Simulation summary

1. antiperovskite InTi<sub>3</sub>C: phonons alone in r2SCAN, at 300 K electronic mean free path ℓ at T = 300 K calculated with r²SCAN 4.0 nm